alpha-CV2(110) surface, 7.1-Å-thick slab by GGA-PBEsol → N(E) within ~0.2 eV of EF 0.960 states/eV per atom
Cd2ZnSSe2 in P3m1 by HSE06 → calculated largest spacing between adjacent energy levels near the Fermi level 1.775 eV, calculated ε(lowest unoccupied) − ε(highest occupied) 1.775 eV
YHSe2 in P21/m, two-dimensional structure, layer count 1 by HSE06+D3 → calculated min. direct gap 3.151 eV
Ca2BN2F in Pnma, Si on the B site, 1 in every 8 substituted by r2SCAN+rVV10 → energy of substitution 3.14 eV
Cr3Ge in Pm-3n, Cd on the Cr site, 1 in every 24 substituted by GGA-PBEsol → energy of substitution 3.44 eV
AuCuSn2 in P3m1, Cd on the Sn site (site 1 of 8), 1 in every 24 substituted by r2SCAN+SOC (remark: doubtful: it includes the strain energy of another functional's geometry) → energy of substitution -0.01 eV
Mg2Cd2AsSe2I in P1 by LDA (remark: doubtful: it includes the strain energy of another functional's geometry) → enthalpy of mixing ΔH_mix from the I-4 end members Cd4AsSe2I and Mg4AsSe2I -1.569 meV/atom
Pb4HgSe5 in C2/m by GGA-PBEsol → volume per atom 27.3 Å³ per atom
Ti3Sb(101) surface in I4/mcm, 7.0-Å-thick slab by PET-OMAD-S (machine-learned potential) → surface formation energy 1.59 J m-2
Ni2AgCuAl6 in P3m1, neutral Ni vacancy (site 1 of 2), 40-atom cell by HSE06 → N(E) within ~0.4 eV of EF 0.173 states/eV per atom
HfTa2Ge2(100) surface in P4/mbm, 6.9-Å-thick slab by LDA → N(E) within ~0.2 eV of EF 0.818 states/eV per atom
Sc2Hf2PdPt11 in I4/mmm by r²SCAN → ρ_calc 17.61 g/cc, average nearest-neighbor distance 2.811 angstrom, unit-cell parameter a 5.649 angstrom, c 15.95 angstrom, mean nearest-neighbour (NN) distance of platinum for a coordination number of 12 2.822 angstrom, mean nearest-neighbour (NN) distance of palladium for a coordination number of 12 2.829 angstrom
Y4Co4Ga(010) surface in C2/m, 4.0-Å-thick slab by GGA-PBEsol → average nearest-neighbor distance 2.423 angstrom, distance between the top and bottom atomic planes of the slab 2.642 angstrom, minimum interatomic distance 2.214 angstrom
Fr2TaCl6(111) surface in Fm-3m, 18.0-Å-thick slab by r²SCAN → E_vac − EF 3.12 eV
CaAuZn2Ge in I4mm, neutral Ge-on-Au antisite defect, 25-atom simulation cell, with respect to the elemental phases by rev-vdW-DF2 (remark: doubtful: it includes the strain energy of another functional's geometry) → defect formation energy 0.50 eV
LaAg5 in P6/mmm, Cu substituting for Ag (6-fold site), 1 in 30 by SevenNet-l3i5 (machine-learned potential) → energy of substitution 0.12 eV
Pb5S3Se2 in C2/m, (110) surface, 8.0 Å film by PET-OMat-S (machine-learned potential) → surface formation energy 0.32 J m-2
Fe2Co3(0001) surface in R-3m, 12.1-Å-thick slab by r²SCAN → calculated band-gap energy 0.00 eV
La2Cl5At in Pm, neutral La vacancy (next to 1 At and 8 Cl), supercell of 32 atoms by GGA-PBEsol → largest on-site spin moment 0.749 μ_B
MgZn3W4N8 in C2/m by PET-OMAD-S (machine-learned potential) → arithmetic mean of the Voigt and Reuss shear moduli 106.7 GPa, polycrystalline Young's modulus (Hill) 282.5 GPa, Γ-point frequency of the computational cell's topmost phonon branch 744.7 cm-1, enthalpy of mixing ΔH_mix from the P63/mmc end members MgWN2 and ZnWN2 -4.170 meV/atom, ν_VRH 0.324, isotropic aggregate VP 6.003 km/s
Sc4C2F3, B substituting for C in a sheet, 1 in 8 by GGA-PBEsol → N(E) within ~0.4 eV of EF 0.264 states/eV per atom
La2Pt4SnSi3 in C222, Ge substituting for Si (5-fold site), 1 in 9 by HSE06 → N(E) within ~0.4 eV of EF 0.373 states/eV per atom
Al5AsTe2Se2 in Immm by GGA-PBEsol → formation energy -0.32 eV atom⁻¹
zinc germanate in I41/amd, In on the Ge site, 1 in every 4 substituted by EV93 → total magnetic moment per cell 0.939 μ_B, largest on-site spin moment 0.102 μ_B